Computed values

DyAl3 (Pm-3m, cubic), (111)-oriented surface, 9.7 Å thin film by DFT (PBEsol) → N(E) within ~0.2 eV of EF 2.020 states/eV per atom, near-EF spin polarization -71.44 %, maximum site-projected spin moment 4.779 Bohr magnetons
YNiZn3 (P21/m) by DFT (PBEsol) → N(E) within ~0.2 eV of EF 0.641 states/eV per atom, arithmetic mean of the Voigt and Reuss shear moduli 28.36 GPa, polycrystalline Young's modulus (Hill) 77.11 GPa, Poisson's ratio (Voigt–Reuss–Hill average) 0.359, longitudinal acoustic velocity (polycrystalline average) 4.301 km s⁻¹, transverse elastic wave velocity in the polycrystal 2.015 km s⁻¹
Sc2IrO6 (P42/mnm, tetragonal), (001)-oriented surface, 9.3 Å thin film by DFT (PBEsol) → N(E) within ~0.2 eV of EF 0.762 states/eV per atom
Sr6ZnBi2 (P-62m, hexagonal) by r2SCAN meta-GGA → N(E) within ~0.2 eV of EF 0.566 states/eV per atom, arithmetic mean of the Voigt and Reuss shear moduli 15.76 GPa, polycrystalline Young's modulus (Hill) 39.08 GPa, elastic stiffness coefficient c11 45.07 GPa, elastic stiffness coefficient c12 17.24 GPa, elastic stiffness coefficient c13 15.84 GPa
NbAu2Zn3 (P4/mmm, tetragonal), (101)-oriented surface, 11.1 Å thin film by r2SCAN meta-GGA → N(E) within ~0.2 eV of EF 0.501 states/eV per atom
TiNiAg (I4mm, tetragonal), (110)-oriented surface, 6.7 Å thin film by DFT (PBEsol) → N(E) within ~0.2 eV of EF 0.778 states/eV per atom
LaScAgGa, slab model of the (110) surface, ~13 Å thick, outermost Ga replaced by Sn by DFT (PBEsol) → N(E) within ~0.2 eV of EF 0.989 states/eV per atom
Sr4Ca3 (I4/mmm, tetragonal) by r2SCAN meta-GGA → N(E) within ~0.2 eV of EF 1.464 states/eV per atom
Ti2Pd3 (Cmcm, orthorhombic), (110)-oriented surface, 17.8 Å thin film by r2SCAN meta-GGA → N(E) within ~0.2 eV of EF 0.769 states/eV per atom
RuCoCu (P-3m1, trigonal), (10-10)-oriented surface, 8.9 Å thin film by DFT (PBEsol) → N(E) within ~0.2 eV of EF 1.226 states/eV per atom, near-EF spin polarization -2.67 %, maximum site-projected spin moment 1.743 Bohr magnetons
TiTaWAl (F-43m), (110) surface, 4.5 Å film by HSE06 hybrid DFT → N(E) within ~0.2 eV of EF 0.685 states/eV per atom
Pd2Al, slab model of the (001) surface, roughly 15 angstroms thick by DFT (PBEsol) (remark: doubtful) → N(E) within ~0.2 eV of EF 0.358 states/eV per atom
Ni2Zn2Ge, slab model of the (10-10) surface, approximately 14 Å thick, indexed in the ordered unit cell, with Pd on the outermost Ni sites by HSE06 hybrid DFT → N(E) within ~0.2 eV of EF 0.333 states/eV per atom
Mg5Cu (P-62m, hexagonal), (10-10)-oriented surface, 4.6 Å thin film by DFT-LDA (remark: doubtful) → N(E) within ~0.2 eV of EF 0.457 states/eV per atom
Pt5Sn (Cmmm, orthorhombic), (100)-oriented surface, 10.0 Å thin film by HSE06 hybrid DFT → N(E) within ~0.2 eV of EF 0.521 states/eV per atom
Nb4RhPt3 (P4/mmm, tetragonal), (110)-oriented surface, 5.9 Å thin film by r2SCAN meta-GGA → N(E) within ~0.2 eV of EF 0.769 states/eV per atom
Mg2Pd3Zn4 (C2/m, monoclinic), (010)-oriented surface, 5.9 Å thin film by optB88-vdW → N(E) within ~0.2 eV of EF 0.354 states/eV per atom
Ru2Rh3Pt4 (C2/m), (001) surface, 11.6 Å film by optB88-vdW → N(E) within ~0.2 eV of EF 1.276 states/eV per atom
ordered Sr2.5Ca0.5Zn2 (P4/mmm, tetragonal), (110)-oriented surface, 5.4 Å thin film by r2SCAN meta-GGA (remark: doubtful) → N(E) within ~0.2 eV of EF 0.839 states/eV per atom
Ti3MoRh (Cmcm, orthorhombic) by HSE06 hybrid DFT → N(E) within ~0.2 eV of EF 0.763 states/eV per atom
MgScZr2, slab model of the (110) surface, ~9 Å thick, outermost Mg replaced by Cd by HISS+SOC → N(E) within ~0.2 eV of EF 0.949 states/eV per atom
Zr3GeO (Cmcm), (100) surface, 3.5 Å film by r2SCAN meta-GGA → N(E) within ~0.2 eV of EF 0.523 states/eV per atom
Hf3Ru2Pd, (101) film, about 12 Å thick ({310} on the underlying cubic axes) by r2SCAN meta-GGA → N(E) within ~0.2 eV of EF 0.623 states/eV per atom
CaLa2Cu3 (P4/mmm, tetragonal) by DFT (PBEsol) → N(E) within ~0.2 eV of EF 0.870 states/eV per atom